DFT results

revPBE gives TiHfZrNbO8 in Pmmm (remark: doubtful: it includes the strain energy of another functional's geometry) a mixing enthalpy with respect to Pmmm TiHf2NbO8 and Pmmm TiZr2NbO8 of 0.804 meV per atom.